DFT results

## ZnMn (1 1 0) surface (No. 221), thickness t = 17.0 Å
PET-OMat-S (machine-learned potential) results
remark: not the ground state
γ_surf: 1.4 J m⁻²

## cubic Mg₂Ge (3 1 1) surface, thickness t = 5.8 Å
PBEsol+D3(BJ) results
γ_surf: 1.5 J m⁻²

## NiSi2 (Fm-3m), (111) surface, 15.6 Å film
LDA (VWN) results
remark: doubtful: it includes the strain energy of another functional's geometry
γ_surf: 1.3 J m⁻²

## rutile GeO2 (P42/mnm), (101) surface, 9.6 Å film
DFT-PBEsol results
remark: doubtful: it includes the strain energy of another functional's geometry
γ_surf: 1.6 J m⁻²

## rock-salt BiY (0 0 1) surface, thickness t = 15.8 Å
MACE-MPA-0 (machine-learned potential) results
γ_surf: 0.5 J m⁻²

## WNbO₄ (1 0 0) surface (No. 65), thickness t = 14.0 Å
DFT-PBEsol results
γ_surf: 1.5 J m⁻²

## PtSnSe₄ (1 1 0) surface (No. 74), thickness t = 8.2 Å
DFT-r2SCAN results
remark: doubtful: it includes the strain energy of another functional's geometry
γ_surf: 0.5 J m⁻²

## MoTiGe₂ (0 1 0) surface (No. 187), thickness t = 6.1 Å
DFT-PBE results
γ_surf: 1.6 J m⁻²

## WGeSi (1 1 0) surface (No. 107), thickness t = 6.9 Å
PW91 results
remark: doubtful: it includes the strain energy of another functional's geometry
γ_surf: 1.9 J m⁻²

## Li2TaSbO6 (R-3), (11-20) surface, 5.2 Å film
DFT-PBEsol results
γ_surf: 1.1 J m⁻²

## NiCoAs₂ (112̄0) surface (No. 164), thickness t = 5.4 Å
optB86b-vdW results
remark: doubtful: it includes the strain energy of another functional's geometry
γ_surf: 1.5 J m⁻²

## LaSO (1 1 0) surface (No. 64), thickness t = 8.1 Å
PET-MAD-S 1.6+D3(BJ) (machine-learned potential) results
γ_surf: 1.2 J m⁻²